Computed values

Within HSE06, monoclinic LiYO$_{2}$ is found to have a calculated least direct gap of 5.79 eV, a calculated band gap with spin-orbit coupling of 5.79 eV, a density of 4.11 g/cm³ and an energy above competing phases of 11 meV/atom. Measurements on LiYO2 (phase not stated) find a density of 4.12 g/cm³. Within HSE06, LiCr$_{2}$(PO$_{4}$)$_{3}$ (space group Cc) is found to have a net magnetic moment of 0.22 μB/atom. Within r2SCAN+rVV10, Nb2CuSi2 (space group Immm) is found to have a volume of 14.4 Å³/atom. The (111) surface of Cu2TeS (space group P-4m2) was studied in r2SCAN, where its surface energy equals 0.47 J/m2. Within r2SCAN, CaCr$_{4}$C$_{4}$ (100) (space group I4/m) is found to have a surface energy of 1.82 J/m2. HfMnSb2 (space group P-3m1) was studied in PBEsol, where its density equals 9.27 g/cm³, its energy above competing phases equals 132 meV/atom and its states at Fermi level equals 0.67 per eV per atom. ordered AlSb$_{0.125}$As$_{0.875}$ (100) (space group F-43m) was studied in r2SCAN, where its surface energy equals 1.12 J/m2. Within AFQMC on cohesion (with the RPA's size correction), KCdAs (space group P4/nmm) is found to have a cohesive energy by AFQMC of 2.11 eV per atom and a share of the cohesive energy that comes from correlation of 56.7 %. cubic perovskite NaMgH$_{3}$ was studied in r2SCAN, where its bulk modulus equals 40 GPa. Within the RPA on formation and cohesion (on r2SCAN's orbitals), L10 MnPd (remark: from α-Mn) is found to have a formation energy by the RPA of -0.57 eV per atom. Within r2SCAN+rVV10, Mg$_{2}$CdTe$_{3}$ (33-1) (space group Cc) is found to have a surface energy of 0.44 J/m2. Within r2SCAN, EuGa$_{4}$ (100) (space group I4/mmm) is found to have a work function of 3.93 eV. Within r2SCAN, Ca$_{3}$BN$_{3}$ (space group P4/mmm) is found to have a bulk modulus of 88 GPa. Ba$_{2}$Sr(PO$_{4}$)$_{2}$ (space group R-3m) was studied in derived from AFQMC on cohesion (with the RPA's size correction), where its correlation contribution to the cohesive energy equals 2.01 eV per atom. P (space group C2/m) was studied in diffusion Monte Carlo on cohesion (with LDA's fixed nodes), where its cohesive energy by diffusion Monte Carlo equals 3.21 eV per atom. In the lab, P (white, I-43m) shows a cohesive energy of 75.62 kcal/mol (298.15 K, enthalpy of atomisation at 298 K). Within HSE06, Sb6O13 (space group Cm) is found to have a calculated band gap of 2.92 eV. Within r2SCAN, LiNbO3-type FeGaO$_{3}$ (space group R3c) is found to have a volume of 9.8 Å³/atom. Within r2SCAN+rVV10, V3AsTe3 (space group P63/m) is found to have a volume of 23.6 Å³/atom. MoMnAs$_{2}$ (space group P2$_{1}$/m) (double counting: fixed, bands: r2scan, kelvin: 600) was studied in r2SCAN+DMFT at 600 K with a fixed double counting, paramagnetic, where its paramagnet's gap by DMFT equals 0.0 eV, its paramagnet's largest lasting local moment along one axis by DMFT equals 3.22 μB and its largest instantaneous local moment along one axis by DMFT equals 3.46 μB. Within DD-r2SCANH with spin-orbit coupling, AgCuI$_{2}$ (space group I-42d) is found to have a calculated band gap of 2.71 eV. Within r2SCAN, Mg$_{2}$SnS$_{4}$ (space group Pnma) is found to have a bulk modulus of 55 GPa. The (100) surface of AuGa (space group Pnma) was studied in r2SCAN, where its surface energy equals 0.92 J/m2. Cu2GeO3 (space group Cc) was studied in r2SCAN, where its volume equals 12.4 Å³/atom. Within r2SCAN, distorted antiperovskite Ca$_{3}$AsN is found to have a net magnetic moment of 0.00 μB/atom. Mo3Ir (space group Pm-3n) was studied in r2SCAN+DMFT at 600 K with a fixed double counting, paramagnetic, where its paramagnet's gap by DMFT equals 0.0 eV, its mass enhancement by DMFT equals 1.10, its electronic heat capacity coefficient γ by DMFT, per formula unit equals 11.4 mJ/(mol K²), its instantaneous local moment by DMFT equals 1.754 μB and its lasting local moment by DMFT equals 0.11 μB. As measured, it has a band gap of 0 eV (a metal, no gap). Within r2SCAN, SrMgF4 (space group Cmc21) is found to have a net magnetic moment of 0.00 μB/atom. Mg$_{8}$ZnN$_{6}$ (space group Fmmm) was studied in HSE06, where its calculated least direct gap equals 1.76 eV. SrRu$_{3}$O$_{9}$ (space group P2$_{1}$/m) was studied in r2SCAN, where its net magnetic moment equals 0.00 μB/atom. Within r2SCAN+rVV10, SrPbMnS$_{4}$ (space group Fdd2) is found to have a net magnetic moment of 0.00 μB/atom. HfZr$_{2}$C$_{3}$ (space group P-3m1) (compare: mixture) was studied in PBEsol, where its volume in PBEsol equals 12.55 Å³ per atom and its formation energy in PBEsol equals -0.946 eV per atom. Ga2Si2O7 (space group P21/c) was studied in HSE06, where its calculated band gap equals 5.83 eV. Within r2SCAN+rVV10, Cs$_{2}$Sr$_{3}$I$_{8}$ (space group C2/m) is found to have a net magnetic moment of 0.00 μB/atom.